Computed values

rhombohedral BaCu₃S₃ [R3̄, no. 148], iodine substituting for sulfur (I(S)), sublattice concentration 1/12 by r2SCAN (remark: doubtful: the average over energy may be far from the value at the Fermi level itself, and can even change the other way) → density of states N(E) averaged over approximately EF ± 0.4 eV 0.511 states/eV per atom
orthorhombic Bi₃Br₂NaO₄(110) surface [Amm2, no. 38], t_film = 3.9 Å by HISS → E_vac − E_CBM 2.67 eV
inverse Heusler CoGaMn₂ [F4̄3m, no. 216], aluminum substituting for cobalt (Al(Co)), sublattice concentration 1/8 by PBEsol (remark: doubtful) → lattice constant a 5.687 Å, average distance from the dopant site to its 8 nearest neighbors 2.523 Å, relative change in volume per atom 1.270 %
rhombohedral Hg₂MgTe₅Zn₂(112̄0) surface [R3m, no. 160], t_film = 4.5 Å by PBEsol → calculated energy gap 1.90 eV
orthorhombic LaO₃Y, lutetium substituting for lanthanum (Lu(La)), sublattice concentration 1/8 by DD-RSH-CAM → calculated largest energy gap near the Fermi level 7.912 eV, calculated E_gap (HOMO-LUMO) 7.912 eV
monoclinic GaS [C2/m, no. 12], neutral missing sulfur atom (V(S)) (site 3 of 3), 36 atoms per supercell by HSE06+D3(BJ) → calculated largest energy gap near the Fermi level 2.121 eV, calculated E_gap (HOMO-LUMO) 2.121 eV; vs experiment: undoped GaS (P63/mmc): band gap 2.5 eV
Ti5Pd [P4/mmm], (110) surface, 6.1 Å film by HSE12s (remark: doubtful: it includes the strain energy of another functional's geometry) → surface formation energy 1.85 J/m2
orthorhombic AgO₈ScTe₂(100) surface [Cmmm, no. 65], t_film = 10.1 Å by r2SCAN → surface formation energy 1.71 J/m2
triclinic I₄Po [P1̄, no. 2], bromine substituting for iodine (Br(I)) (2-fold site), sublattice concentration 1/24 by PET-MAD-S 1.6+D3(BJ) (machine-learned potential) → ΔE_sub -0.21 eV
BaPd3Ge [Imma] by mBEEF → density of states N(E) averaged over approximately EF ± 0.4 eV 0.393 states/eV per atom
monoclinic Ag₂AlCo₃(100) surface [C2/m, no. 12], t_film = 4.1 Å by PBEsol+SOC → magnetization M 0.81 μB/atom
Cs2SeF2Cl4 [I4/mmm], neutral Se vacancy, 36-atom cell by r²SCAN50 → calculated largest energy gap near the Fermi level 3.226 eV, calculated E_gap (HOMO-LUMO) 1.498 eV, net spin magnetization integrated over the cell 4 μ_B, largest on-site spin moment 0.811 μ_B
monoclinic AsBi₃Se₂(010) surface [C2/c, no. 15], t_film = 13.8 Å by HSE06 → density of states N(E) averaged over approximately EF ± 0.2 eV 0.371 states/eV per atom
rhombohedral GeLa₈P₃Te₄ [R3̄m, no. 166], iodine substituting for tellurium (I(Te)) (site 1 of 2), sublattice concentration 1/8 by r2SCAN → density of states N(E) averaged over approximately EF ± 0.4 eV 0.397 states/eV per atom
monoclinic Ag₂MgS₂SiTe₂ [C2, no. 5] by r2SCAN → average electron effective mass 0.20 m₀
hexagonal PPdSr(112̄0) surface [P6̄m2, no. 187], t_film = 10.2 Å by MS-PBEl → WF 3.32 eV
trigonal Ga₂Mn₂Si(0001) surface [P3̄m1, no. 164], t_film = 5.0 Å by HSE06 (remark: doubtful) → density of states N(E) averaged over approximately EF ± 0.2 eV 0.408 states/eV per atom, degree of spin polarisation around EF -28.57 %
orthorhombic Si₆Ta₅V₅ [Amm2, no. 38], neutral missing tantalum atom (Va(Ta)) (next to 5 Si, 6 Ta and 4 V), 32-site supercell, all Δμ = 0 relative to the elemental phases by optB88-vdW (remark: doubtful: it includes the strain energy of another functional's geometry) → defect formation enthalpy ΔHf 2.35 eV
orthorhombic Co₃Ni(100) surface [Pmmn, no. 59], t_film = 11.9 Å by r²SCAN+rVV10 → surface formation energy 2.68 J/m2
HfTaSe2Te2 [C2/m] by HSE06+D3(BJ) → calculated energy gap 0.00 eV
orthorhombic OPScSr [Pmc2₁, no. 26], neutral oxygen self-interstitial (Oᵢ), 32 atoms per supercell by HSE06 → calculated largest energy gap near the Fermi level 2.324 eV, calculated E_gap (HOMO-LUMO) 2.324 eV
KPtF6 [R-3m] by SevenNet-l3i5 (machine-learned potential) → ΔEf -1.80 eV per atom
Ba3NiO4 [R-3c] by HSE06 (remark: doubtful) → calculated largest energy gap near the Fermi level 3.534 eV
Mo5Ag [P2/m] by r2SCAN → lattice constant a 2.693 Å, unit cell dimension b 4.487 Å, c 7.889 Å, calculated density 10.24 g/cm3, average nearest-neighbor distance 2.682 Å, conventional unit cell angle β 91.45 deg
LaAg2Al2 [I4/mmm], (100) surface, 6.7 Å film by PBEsol → WF 3.74 eV
modified-fluorite O₂Ru, iridium substituting for ruthenium (Ir(Ru)), sublattice concentration 1/8 by r2SCAN → lattice constant a 4.842 Å, average distance from the dopant site to its 6 nearest neighbors 1.987 Å, relative change in volume per atom 0.274 %
tetragonal Au₄HfMn(101) surface [P4/mmm, no. 123], t_film = 9.6 Å by PBEsol → surface formation energy 1.85 J/m2
cubic CoMoTiV [F4̄3m, no. 216] by PBEsol → ΔEf -0.22 eV per atom
orthorhombic N₂OTaY [Pmc2₁, no. 26], neutral missing nitrogen atom (V(N)) (site 1 of 2), 40-site supercell, all Δμ = 0 relative to the elemental phases by HSE06 (remark: doubtful: it includes the strain energy of another functional's geometry) → defect formation enthalpy ΔHf 3.56 eV
cubic KNa₂Sb(110) surface [Fm3̄m, no. 225], t_film = 10.9 Å by HISS → calculated energy gap 1.19 eV; vs experiment: KNa2Sb (cubic, Fm-3m): band gap 1.0 eV (p-type photocathode)
monoclinic Ba₄I₂PdSe [P2/m, no. 10], neutral palladium self-interstitial (Pdᵢ), 32 atoms per supercell by r2SCAN → density of states N(E) averaged over approximately EF ± 0.4 eV 0.599 states/eV per atom
anatase HfO₂ [I4₁/amd, no. 141] by r2SCAN → lattice constant a 3.979 Å, c 10.47 Å, calculated density 8.431 g/cm3, average nearest-neighbor distance 2.051 Å, minimum atomic pair distance r_min 2.051 Å; vs experiment: HfO2 (phase not stated): density 10.2 g/cm³